DFT results

Crystal, Space group, Case, Theory, Remark, Largest single-site spin moment (m_max) [μ_B]
rhombohedral K1 S2 Tm1, R-3m, -, SCAN+rVV10, -, 1.914
(110) monoclinic Co1 Cr2 Se4 surface, C2/m, film 6.8 angstroms in thickness, HISS, -, 3.300
tetragonal Al3 Fe1 Sc12, P4/mmm, "neutral iron-on-scandium antisite defect (Fe_Sc) (site 2 of 5), 32-site supercell", r²SCAN, -, 3.156
trigonal C1 Ho2 N2 O2, P-3m1, -, SOGGA, -, 3.843
Ag2FeSiS4, Pc, -, HSE12s, -, 3.523
orthorhombic Au1 Br4 Fr5, Fmmm, "selenium substituting for bromine (Se_Br) (site 2 of 2), site fraction 1/12", r²SCAN, doubtful: two programs disagree under PBEsol, 0.858
(010) monoclinic S4 V1 Zr1 surface, Pc, film 18.1 angstroms in thickness, HSE06, -, 1.780
TiMnIrGe, F-43m, "(110) surface, 6.3 Å film", GGA-PBEsol, -, 2.831
monoclinic Cl1 Eu1 O3 Ti1, C2/m, -, r²SCAN, -, 6.011
(110) orthorhombic Al2 Au2 U1 surface, Cmme, film 4.3 angstroms in thickness, HSE06, not the ground state; doubtful: the result may have an error that comes from the set-up or the analysis, 2.733
hexagonal VSe2 (vanadium diselenide), P-6m2, "2D form, 1-layer-thick film", rVV10, -, 0.989
monoclinic Pt2 Se10 Sn1 V2, Cm, "2D form, 1-layer-thick film", HSE06+D3(BJ), -, 1.579